| compound | theory | remark | BDE at 0 K [eV] |
|---|---|---|---|
| gas-phase bond fission of RhH₂Cl yielding RhH₂ + Cl | CCSD(T)//ωB97X-D3(BJ) | not checked against measurements; a species has a lower, rearranged form | 3.15 |